Relaxed structures from a DFT study of these cases:
- an O dangling bond (backed by one Si) with added OH near the interface of SiO2 on Si(001) (model 2)
- an O dangling bond (backed by one Si) near the interface of SiO2 on Si(001) (model 2)

They can include metastable forms and reference structures, such as a clean host or a free molecule. Learned potentials proposed many of the starting structures, and made any amorphous part.

A periodic cell (H6O85Si167), relaxed in r2SCAN:
258
Lattice="12.1738 0 0 0 12.1738 0 0.0833 -0.0539 29.9199" pbc="T T T"
H 12.16 8.224 0.093
Si 9.114 6.978 0.194
Si 7.036 10.732 0.528
Si 4.061 5.194 0.621
O 7.872 7.914 0.678
Si 0.882 0.374 0.86
O 8.675 5.563 0.856
H 3.514 1.223 1.022
O 3.711 6.723 1.025
Si 10.078 3.004 1.089
Si 11.189 7.771 1.107
O 2.019 11.403 1.142
Si 4.9 1.743 1.163
Si 0.038 4.101 1.245
Si 10.88 11.617 1.305
Si 7.313 8.831 1.936
O 2.959 9.072 1.869
Si 6.127 0.041 2.186
Si 8.736 4.6 2.187
Si 1.12 2.316 2.314
Si 4.709 3.727 2.339
Si 3.497 7.61 2.386
Si 2.497 10.538 2.446
Si 9.9 1.152 2.488
Si 12.051 6.072 2.481
Si 10.976 9.638 2.505
Si 6.724 4.272 3.488
Si 5.562 7.972 3.465
Si 7.901 0.658 3.623
Si 9.007 9.174 3.636
Si 4.34 11.479 3.597
Si 2.949 2.984 3.68
Si 1.783 6.668 3.727
Si 10.252 5.457 3.811
Si 0.63 10.213 3.841
Si 11.626 1.808 3.885
Si 6.112 6.111 4.872
Si 3.669 1.144 4.971
Si 7.29 2.482 4.967
Si 4.923 9.689 4.99
Si 8.472 10.993 5.013
Si 2.384 4.82 5.053
Si 9.62 7.338 5.051
Si 0.038 12.101 5.134
Si 10.952 3.656 5.156
Si 1.21 8.423 5.184
Si 5.478 1.823 6.34
Si 4.283 5.467 6.303
Si 1.886 0.555 6.42
Si 9.091 3.028 6.417
Si 7.833 6.688 6.397
Si 11.484 7.878 6.438
Si 3.098 9.085 6.404
Si 6.685 10.344 6.391
Si 10.319 11.533 6.4
Si 0.603 4.262 6.484
Si 6.085 0.001 7.727
Si 4.872 3.649 7.713
Si 3.674 7.261 7.743
Si 9.725 1.188 7.756
Si 1.239 2.391 7.771
Si 8.483 4.863 7.762
Si 12.133 6.08 7.819
Si 7.265 8.52 7.761
Si 10.923 9.722 7.78
Si 2.477 10.912 7.775
Si 7.909 0.572 9.105
Si 11.572 1.77 9.115
Si 3.058 3.032 9.115
Si 6.676 4.239 9.126
Si 1.826 6.707 9.12
Si 5.456 7.909 9.132
Si 9.095 9.11 9.121
Si 0.611 10.324 9.111
Si 4.286 11.567 9.119
Si 10.306 5.451 9.151
Si 3.661 1.198 10.492
Si 7.281 2.378 10.464
Si 10.935 3.591 10.463
Si 2.436 4.868 10.457
Si 6.092 6.091 10.477
Si 9.718 7.308 10.488
Si 1.219 8.529 10.505
Si 4.865 9.751 10.49
Si 8.518 10.937 10.488
Si 12.187 12.126 10.508
Si 9.11 2.951 11.814
Si 0.594 4.243 11.788
Si 4.267 5.477 11.819
Si 6.691 10.361 11.845
Si 1.853 0.559 11.873
Si 5.479 1.784 11.868
Si 7.904 6.722 11.853
Si 11.538 7.931 11.851
Si 3.038 9.181 11.865
Si 10.356 11.494 11.869
Si 1.245 2.435 13.138
Si 8.497 4.818 13.093
Si 12.119 6.064 13.13
Si 3.683 7.332 13.142
Si 9.707 1.127 13.211
Si 4.901 3.652 13.176
Si 7.347 8.593 13.222
Si 10.975 9.713 13.323
Si 6.032 12.121 13.266
Si 2.426 10.938 13.35
Si 11.596 1.786 14.448
Si 1.797 6.734 14.381
Si 3.079 3.032 14.499
Si 6.738 4.262 14.53
Si 10.268 5.421 14.466
Si 5.513 7.953 14.514
Si 7.868 0.513 14.603
Si 9.133 9.158 14.708
Si 0.595 10.338 14.767
Si 4.265 11.494 14.752
Si 2.543 4.976 15.69
Si 10.971 3.593 15.774
Si 6.349 6.196 15.819
Si 7.402 2.442 15.858
Si 9.4 7.105 15.876
Si 12.149 0.138 16.017
Si 3.669 1.278 15.961
Si 1.155 8.342 15.979
Si 4.858 9.564 16.121
Si 8.488 10.979 16.162
O 7.865 6.646 16.439
Si 0.611 4.475 16.945
Si 4.22 6.025 17.035
Si 11.484 7.278 17.139
Si 5.566 1.984 17.2
Si 9.357 2.6 17.19
Si 10.103 0.272 17.253
Si 1.798 0.899 17.341
Si 3.21 8.217 17.297
Si 6.749 9.95 17.549
O 12.123 5.842 17.601
O 5.308 3.323 18.09
O 6.035 0.843 18.25
H 2.165 11.942 18.231
Si 1.458 2.987 18.503
O 11.335 8.067 18.545
O 9.16 3.373 18.652
Si 4.262 4.395 18.707
O 3.004 8.524 18.903
O 2.882 3.6 19.042
Si 6.031 11.605 19.023
O 9.912 10.164 19.179
O 8.835 7.849 19.445
Si 7.279 8.386 19.36
Si 10.494 11.657 19.411
O 6.259 7.11 19.498
Si 10.246 8.644 19.566
O 4.539 11.379 19.626
O 0.459 2.899 19.777
O 12.066 11.683 19.865
O 4.87 4.931 20.107
Si 8.917 3.217 20.251
O 7.074 11.7 20.265
O 7.904 1.987 20.502
Si 2.949 8.333 20.513
H 7.045 9.2 20.575
O 9.655 0.074 20.669
Si 5.385 6.358 20.661
O 2.334 0.036 20.8
Si 8.125 0.477 21.034
O 10.32 2.901 20.988
O 8.255 4.513 20.969
O 4.081 7.268 21.005
O 1.451 7.922 20.962
O 10.979 8.673 20.997
Si 3.662 11.281 20.976
Si 11.908 2.75 21.204
O 3.257 9.744 21.221
Si 0.76 12.104 21.181
Si 12.204 7.919 21.741
O 0.173 1.308 21.786
O 11.726 6.379 21.814
O 6.324 5.998 21.941
O 4.554 11.738 22.234
O 0.182 3.86 22.273
Si 7.363 4.796 22.308
O 0.67 10.97 22.302
H 7.934 0.363 22.481
O 6.618 3.419 22.752
Si 12.049 5.285 22.945
O 0.121 8.634 23.203
O 8.285 5.227 23.578
Si 12.234 10.215 23.575
O 4.975 1.599 23.749
O 1.192 5.807 23.71
Si 4.6 0.036 23.773
O 10.729 10.771 23.802
O 10.858 5.265 24.016
Si 6.135 2.651 24.098
O 3.142 11.963 24.434
Si 9.455 4.801 24.623
O 5.709 11.42 24.628
O 8.21 10.66 24.731
O 7.346 1.846 24.828
O 9.554 3.19 24.796
O 6.318 8.894 24.899
O 0.976 10.511 24.884
O 5.635 6.358 24.959
Si 9.727 11.1 25.03
O 5.523 3.756 25.088
O 3.265 5.218 25.062
Si 1.68 5.414 25.184
O 9.674 0.54 25.269
Si 6.735 10.399 25.318
Si 8.832 1.915 25.477
O 0.979 3.972 25.539
Si 4.783 5.101 25.53
Si 2.393 11.013 25.501
Si 6.07 7.628 25.856
O 3.331 9.748 25.872
O 9.249 5.527 26.06
O 1.286 6.595 26.222
O 10.275 10.147 26.219
O 2.897 2.723 26.684
O 7.424 7.322 26.688
O 0.438 1.56 26.827
Si 1.254 2.967 26.774
O 4.879 7.938 26.908
O 2.151 11.791 26.896
O 6.702 10.506 26.953
O 8.731 2.209 27.063
O 4.821 5.184 27.141
Si 8.345 6.126 27.262
Si 3.755 9.028 27.268
O 12.028 8.494 27.485
Si 1.115 7.445 27.595
Si 11.124 9.857 27.555
Si 0.888 0.233 27.689
O 7.399 4.939 27.823
O 12.004 11.193 27.797
O 2.447 8.323 27.905
O 3.122 2.023 27.953
O 5.71 2.955 28.068
O 0.905 3.783 28.108
O 5.623 0.302 28.224
Si 5.878 4.552 28.172
O 4.442 10.086 28.3
Si 5.878 10.868 28.33
O 9.351 0.127 28.492
O 9.233 6.708 28.492
Si 8.915 1.687 28.567
H 3.224 2.782 28.556
O 0.968 6.328 28.779
O 10.026 9.765 28.769
Si 5.955 1.677 29.021
O 1.136 0.717 29.212
Si 1.274 4.803 29.294
O 7.538 1.728 29.41
O 9.934 2.632 29.394
O 2.887 4.599 29.624
O 5.492 5.13 29.63
Si 9.411 11.071 29.587

A periodic cell (H6O85Si167), relaxed in r2SCAN:
258
Lattice="12.1738 0 0 0 12.1738 0 0.0833 -0.0539 29.9199" pbc="T T T"
H 12.137 8.221 0.091
Si 9.091 6.976 0.211
Si 7.036 10.755 0.534
Si 4.02 5.203 0.62
O 7.859 7.94 0.666
Si 0.916 0.408 0.832
O 8.63 5.585 0.904
O 3.762 6.752 1.027
H 3.516 1.226 1.057
Si 10.047 3.016 1.104
Si 11.172 7.778 1.113
O 2.029 11.42 1.143
Si 4.893 1.765 1.188
Si 12.172 4.115 1.285
Si 10.9 11.643 1.278
Si 7.309 8.848 1.937
O 2.963 9.087 1.872
Si 6.132 0.062 2.196
Si 8.715 4.607 2.219
Si 1.118 2.333 2.313
Si 4.694 3.754 2.348
Si 3.507 7.627 2.386
Si 2.501 10.554 2.449
Si 9.902 1.154 2.488
Si 12.033 6.091 2.505
Si 10.979 9.663 2.492
Si 6.707 4.282 3.508
Si 5.564 7.989 3.476
Si 7.907 0.665 3.632
Si 9.012 9.192 3.632
Si 4.342 11.493 3.603
Si 2.942 2.997 3.687
Si 1.786 6.679 3.724
Si 10.24 5.468 3.833
Si 0.631 10.225 3.838
Si 11.628 1.811 3.885
Si 6.11 6.127 4.885
Si 3.667 1.156 4.976
Si 7.289 2.489 4.975
Si 4.925 9.705 4.999
Si 8.473 11.001 5.02
Si 2.381 4.834 5.057
Si 9.616 7.356 5.058
Si 0.038 12.107 5.138
Si 10.954 3.66 5.161
Si 1.213 8.434 5.182
Si 5.477 1.83 6.346
Si 4.281 5.479 6.31
Si 1.886 0.563 6.423
Si 9.092 3.036 6.422
Si 7.832 6.703 6.406
Si 11.488 7.888 6.439
Si 3.098 9.096 6.406
Si 6.686 10.354 6.399
Si 10.321 11.54 6.406
Si 0.603 4.271 6.489
Si 6.086 0.01 7.734
Si 4.874 3.659 7.717
Si 3.673 7.272 7.748
Si 9.727 1.196 7.761
Si 1.242 2.4 7.774
Si 8.487 4.874 7.765
Si 12.133 6.09 7.821
Si 7.265 8.531 7.771
Si 10.927 9.73 7.785
Si 2.478 10.921 7.779
Si 7.912 0.581 9.111
Si 11.575 1.778 9.118
Si 3.061 3.039 9.118
Si 6.679 4.247 9.129
Si 1.826 6.715 9.123
Si 5.456 7.917 9.139
Si 9.098 9.118 9.127
Si 0.615 10.332 9.116
Si 4.288 11.574 9.124
Si 10.309 5.46 9.155
Si 3.666 1.205 10.495
Si 7.285 2.388 10.468
Si 10.94 3.6 10.466
Si 2.439 4.876 10.46
Si 6.095 6.099 10.48
Si 9.721 7.316 10.493
Si 1.222 8.536 10.509
Si 4.866 9.759 10.496
Si 8.522 10.945 10.493
Si 12.191 12.134 10.511
Si 9.115 2.959 11.816
Si 0.599 4.25 11.791
Si 4.27 5.483 11.821
Si 6.694 10.368 11.848
Si 1.858 0.565 11.876
Si 5.483 1.792 11.872
Si 7.908 6.729 11.856
Si 11.542 7.938 11.855
Si 3.041 9.187 11.871
Si 10.361 11.501 11.872
Si 1.252 2.441 13.139
Si 8.502 4.825 13.096
Si 12.125 6.072 13.134
Si 3.687 7.337 13.146
Si 9.713 1.133 13.212
Si 4.904 3.659 13.18
Si 7.352 8.6 13.224
Si 10.982 9.72 13.326
Si 6.035 12.127 13.269
Si 2.431 10.945 13.354
Si 11.605 1.789 14.448
Si 1.802 6.738 14.386
Si 3.083 3.038 14.503
Si 6.744 4.268 14.531
Si 10.274 5.427 14.468
Si 5.519 7.959 14.516
Si 7.875 0.516 14.602
Si 9.139 9.162 14.708
Si 0.601 10.344 14.772
Si 4.27 11.502 14.757
Si 2.546 4.981 15.696
Si 10.982 3.596 15.771
Si 6.356 6.202 15.82
Si 7.408 2.445 15.853
Si 9.406 7.111 15.878
Si 12.155 0.142 16.021
Si 3.671 1.286 15.966
Si 1.163 8.348 15.983
Si 4.865 9.569 16.123
Si 8.495 10.982 16.16
O 7.871 6.653 16.442
Si 0.616 4.477 16.955
Si 4.227 6.032 17.035
Si 11.492 7.284 17.139
Si 5.575 1.99 17.197
Si 9.368 2.602 17.178
Si 10.109 0.271 17.255
Si 1.8 0.906 17.35
Si 3.218 8.224 17.303
Si 6.759 9.952 17.546
O 12.125 5.846 17.604
O 5.329 3.332 18.086
O 6.038 0.845 18.246
H 2.171 11.946 18.235
Si 1.468 2.995 18.518
O 11.348 8.075 18.545
O 9.178 3.388 18.633
Si 4.278 4.399 18.702
O 3.018 8.532 18.911
O 2.902 3.599 19.034
Si 6.038 11.606 19.016
O 9.923 10.16 19.198
O 8.847 7.846 19.442
Si 7.293 8.389 19.356
Si 10.501 11.656 19.415
O 6.271 7.115 19.494
Si 10.259 8.638 19.573
O 4.545 11.374 19.616
O 0.497 2.927 19.815
O 12.075 11.686 19.863
O 4.883 4.934 20.104
Si 8.935 3.219 20.228
O 7.08 11.705 20.259
O 7.914 1.993 20.466
Si 2.966 8.338 20.521
H 7.061 9.203 20.572
O 9.661 0.075 20.672
Si 5.399 6.36 20.656
O 2.346 0.03 20.805
O 8.287 4.521 20.949
Si 8.13 0.488 21.019
O 10.331 2.881 20.966
O 4.098 7.27 21.009
O 1.468 7.925 20.969
O 10.99 8.643 21.005
Si 3.679 11.283 20.974
Si 11.913 2.743 21.221
O 3.281 9.746 21.233
Si 0.77 12.097 21.181
O 0.181 1.297 21.79
O 11.765 6.361 21.838
Si 12.223 7.905 21.751
O 6.343 5.992 21.931
O 4.59 11.761 22.214
O 0.14 3.834 22.326
Si 7.388 4.792 22.283
O 0.674 10.954 22.292
H 7.932 0.392 22.467
O 6.65 3.398 22.697
Si 12.049 5.273 22.985
O 0.136 8.624 23.212
O 8.291 5.212 23.568
Si 0.067 10.207 23.572
Si 4.62 0.036 23.761
O 5 1.603 23.763
O 1.197 5.752 23.758
O 10.731 10.756 23.792
Si 6.187 2.646 24.054
O 10.854 5.303 24.055
O 3.156 11.925 24.389
Si 9.451 4.802 24.631
O 5.724 11.425 24.627
O 7.387 1.834 24.794
O 9.584 3.192 24.78
O 8.225 10.681 24.766
O 5.664 6.386 24.934
O 6.348 8.909 24.94
O 0.978 10.517 24.881
O 5.629 3.783 25.049
O 3.319 5.194 24.987
Si 9.752 11.108 25.031
Si 1.74 5.364 25.213
O 9.717 0.549 25.257
Si 6.748 10.42 25.343
Si 8.867 1.916 25.461
Si 4.83 5.109 25.472
Si 2.402 11.016 25.486
O 1.104 3.915 25.629
Si 6.074 7.633 25.875
O 3.324 9.748 25.886
O 3.537 2.191 26.143
O 9.205 5.497 26.075
O 1.358 6.556 26.247
O 10.317 10.175 26.224
H 4.428 2.309 26.515
O 7.398 7.293 26.737
O 0.393 1.548 26.838
Si 1.227 2.95 26.919
O 4.86 7.924 26.903
O 2.164 11.82 26.867
O 8.743 2.216 27.043
O 6.693 10.55 26.975
O 4.813 5.163 27.084
O 2.797 2.633 27.321
Si 8.309 6.08 27.291
Si 3.743 9.017 27.277
O 12.032 8.481 27.462
Si 1.116 7.428 27.598
Si 11.146 9.854 27.563
Si 0.901 0.23 27.682
O 7.358 4.881 27.833
O 12.046 11.172 27.846
O 2.439 8.316 27.924
O 5.609 2.908 28.017
Si 5.82 4.513 28.148
O 5.524 0.303 28.249
O 0.737 3.785 28.191
O 4.437 10.062 28.315
Si 5.851 10.876 28.352
O 9.342 0.141 28.487
O 9.204 6.655 28.517
Si 8.899 1.7 28.554
O 0.91 6.335 28.788
O 10.029 9.772 28.761
Si 5.906 1.674 29.034
O 1.237 0.747 29.182
Si 1.209 4.818 29.337
O 7.497 1.74 29.356
O 9.891 2.648 29.408
O 5.431 5.083 29.6
Si 9.414 11.082 29.58
O 2.807 4.666 29.675

A periodic cell (H6O85Si167), relaxed in r2SCAN:
258
Lattice="12.1738 0 0 0 12.1738 0 0.0833 -0.0539 29.9199" pbc="T T T"
H 12.15 8.165 0.049
Si 9.083 6.958 0.198
Si 7.017 10.734 0.562
Si 4.167 5.282 0.699
O 7.862 7.915 0.695
Si 0.939 0.4 0.828
O 8.643 5.555 0.882
H 3.536 1.246 1.106
Si 10.094 2.996 1.069
O 3.989 6.843 1.081
Si 11.184 7.749 1.083
O 2.057 11.42 1.148
Si 4.918 1.772 1.244
Si 0.058 4.078 1.16
Si 10.912 11.636 1.264
O 3.011 9.107 1.895
Si 7.329 8.836 1.963
Si 6.148 0.053 2.227
Si 8.761 4.585 2.2
Si 1.149 2.334 2.292
Si 4.758 3.77 2.392
Si 12.085 6.047 2.426
Si 3.583 7.666 2.431
Si 9.933 1.151 2.48
Si 11.01 9.646 2.463
Si 2.526 10.567 2.463
Si 6.77 4.277 3.532
Si 5.611 8.012 3.541
Si 7.941 0.663 3.637
Si 9.052 9.185 3.626
Si 4.36 11.5 3.63
Si 2.967 3.009 3.684
Si 1.817 6.669 3.683
Si 10.3 5.451 3.793
Si 0.648 10.22 3.829
Si 11.66 1.816 3.87
Si 6.15 6.123 4.904
Si 3.687 1.169 4.984
Si 7.325 2.48 4.992
Si 9.661 7.338 5.034
Si 4.952 9.724 5.037
Si 8.507 10.994 5.018
Si 2.403 4.842 5.051
Si 0.061 12.108 5.126
Si 10.983 3.657 5.152
Si 1.238 8.42 5.158
Si 4.304 5.477 6.309
Si 1.903 0.563 6.421
Si 5.5 1.834 6.352
Si 9.127 3.035 6.427
Si 7.879 6.699 6.404
Si 11.517 7.882 6.428
Si 3.111 9.09 6.406
Si 6.723 10.366 6.414
Si 10.349 11.541 6.404
Si 0.626 4.272 6.484
Si 6.108 0.016 7.744
Si 4.891 3.659 7.72
Si 3.691 7.268 7.748
Si 9.749 1.193 7.764
Si 1.257 2.4 7.772
Si 8.513 4.87 7.769
Si 12.152 6.087 7.82
Si 7.295 8.528 7.768
Si 10.949 9.724 7.777
Si 2.49 10.917 7.776
Si 7.931 0.586 9.116
Si 11.592 1.778 9.121
Si 3.075 3.036 9.117
Si 6.697 4.249 9.128
Si 1.842 6.711 9.124
Si 5.477 7.915 9.132
Si 9.121 9.118 9.126
Si 0.628 10.33 9.116
Si 4.3 11.57 9.122
Si 10.329 5.46 9.159
Si 3.672 1.202 10.494
Si 7.295 2.389 10.471
Si 10.95 3.596 10.469
Si 2.448 4.871 10.46
Si 6.107 6.098 10.479
Si 9.733 7.315 10.494
Si 1.231 8.532 10.508
Si 4.878 9.754 10.491
Si 8.534 10.944 10.492
Si 12.2 12.131 10.512
Si 9.122 2.959 11.819
Si 0.606 4.246 11.792
Si 4.28 5.48 11.818
Si 6.702 10.366 11.845
Si 1.862 0.564 11.877
Si 5.488 1.79 11.869
Si 7.916 6.728 11.856
Si 11.55 7.936 11.857
Si 3.05 9.183 11.866
Si 10.368 11.502 11.875
Si 1.249 2.438 13.145
Si 8.501 4.821 13.098
Si 12.124 6.066 13.133
Si 3.691 7.332 13.142
Si 9.714 1.133 13.216
Si 4.905 3.654 13.179
Si 7.352 8.597 13.224
Si 10.98 9.719 13.326
Si 2.432 10.941 13.349
Si 6.036 12.124 13.265
Si 1.804 6.733 14.378
Si 11.598 1.794 14.459
Si 3.082 3.035 14.503
Si 6.74 4.262 14.534
Si 10.271 5.422 14.468
Si 5.518 7.956 14.515
Si 7.87 0.515 14.603
Si 9.135 9.163 14.71
Si 4.267 11.497 14.749
Si 0.599 10.344 14.767
Si 2.539 4.977 15.695
Si 10.965 3.598 15.788
Si 6.35 6.198 15.82
Si 7.395 2.438 15.861
Si 9.4 7.107 15.872
Si 12.145 0.139 16.023
Si 3.663 1.276 15.962
Si 1.157 8.344 15.967
Si 4.853 9.566 16.117
Si 8.481 10.981 16.164
O 7.866 6.648 16.438
Si 0.605 4.483 16.956
Si 4.217 6.028 17.035
Si 11.485 7.287 17.123
Si 5.557 1.978 17.203
Si 9.343 2.601 17.199
Si 10.095 0.272 17.254
Si 1.792 0.903 17.345
Si 3.203 8.219 17.29
Si 6.734 9.957 17.549
O 12.123 5.857 17.608
O 5.297 3.324 18.081
H 2.161 11.951 18.241
O 6.011 0.844 18.267
Si 1.447 2.988 18.51
O 11.328 8.106 18.511
O 9.119 3.366 18.661
Si 4.252 4.393 18.704
O 2.985 8.529 18.894
O 2.872 3.599 19.046
Si 6.006 11.601 19.034
O 9.86 10.161 19.183
Si 7.267 8.379 19.343
O 8.819 7.823 19.387
Si 10.466 11.646 19.41
O 6.232 7.118 19.497
Si 10.217 8.637 19.534
O 4.515 11.368 19.639
O 0.45 2.887 19.786
O 12.039 11.655 19.859
O 4.866 4.923 20.103
Si 8.884 3.208 20.262
O 7.049 11.691 20.277
O 7.875 1.978 20.523
Si 2.916 8.323 20.502
H 7.073 9.189 20.567
O 9.634 0.072 20.668
Si 5.358 6.358 20.654
O 2.303 0.009 20.817
O 1.413 7.91 20.934
Si 8.104 0.465 21.043
O 10.297 2.894 20.98
O 8.217 4.497 20.992
O 4.042 7.251 20.991
O 10.935 8.639 20.97
Si 3.636 11.261 20.989
Si 11.882 2.726 21.203
O 3.227 9.724 21.225
Si 0.725 12.073 21.182
Si 12.162 7.881 21.704
O 0.133 1.278 21.78
O 11.698 6.335 21.752
O 6.288 6.005 21.942
O 4.529 11.711 22.248
O 0.149 3.824 22.288
Si 7.305 4.787 22.316
O 0.614 10.934 22.296
H 7.922 0.343 22.492
O 6.533 3.423 22.755
Si 11.996 5.266 22.914
O 12.228 8.584 23.172
O 8.206 5.214 23.6
Si 12.177 10.16 23.559
O 1.123 5.807 23.688
Si 4.551 0.007 23.791
O 4.914 1.574 23.757
O 10.676 10.73 23.801
O 10.783 5.271 23.961
Si 6.051 2.651 24.099
O 3.092 11.881 24.427
Si 9.406 4.789 24.609
O 5.675 11.418 24.653
O 7.277 1.879 24.845
O 9.516 3.176 24.764
O 8.166 10.62 24.767
O 0.933 10.418 24.862
O 5.559 6.351 25
O 6.249 8.889 24.955
Si 9.683 11.087 25.029
O 5.402 3.748 25.083
O 3.163 5.282 25.092
O 9.606 0.533 25.23
Si 1.576 5.493 25.191
Si 6.686 10.392 25.355
Si 8.781 1.915 25.456
Si 4.679 5.102 25.54
Si 2.34 10.93 25.489
O 0.809 4.116 25.656
Si 6.016 7.612 25.899
O 3.296 9.684 25.893
O 2.786 2.615 25.95
O 9.224 5.501 26.057
O 1.21 6.755 26.136
O 10.262 10.182 26.238
Si 1.333 2.951 26.658
O 7.385 7.287 26.695
O 0.452 1.588 26.848
O 3.508 1.683 26.808
O 2.039 11.672 26.884
O 8.714 2.209 27.044
O 4.852 7.913 26.985
O 6.657 10.53 26.989
H 4.24 2.257 27.101
O 4.712 5.124 27.158
Si 8.293 6.075 27.252
Si 3.716 9.006 27.312
O 12.002 8.546 27.536
Si 1.068 7.466 27.584
Si 11.083 9.898 27.59
Si 0.862 0.236 27.689
O 7.324 4.865 27.738
O 11.909 11.266 27.879
O 2.412 8.303 27.962
O 5.575 2.912 28.096
O 1.474 3.642 28.096
Si 5.811 4.521 28.163
O 5.575 0.309 28.31
O 4.397 10.092 28.322
Si 5.834 10.867 28.373
O 9.262 0.129 28.5
O 9.161 6.642 28.502
Si 8.891 1.703 28.553
O 0.917 6.226 28.645
O 9.965 9.773 28.782
Si 5.935 1.681 29.104
O 1.262 0.733 29.178
Si 1.386 4.766 29.245
O 7.521 1.819 29.403
O 9.94 2.622 29.372
O 5.538 5.116 29.63
Si 9.372 11.086 29.606
O 2.904 4.814 29.828
